DFT results

Within PBE+D3(BJ), Te5Tl2 in I4/m is found to have a mean atomic volume of 35 Å3/atom. YZr3 in Pm-3m was studied in PBE, where its mean atomic volume equals 25 Å3/atom. Li2O6SnW in P4/m was studied in GW (G0W0 from PBEsol), where its calculated minimum direct band gap equals 3.963 eV. Ga4PAs3 in Amm2 (+2.4% uniaxial strain along [100]) was studied in PBE, where its maximum first-shell bond length around phosphorus equals 2.456 angstrom and its mean lateral strain ε_lat equals -0.516 %.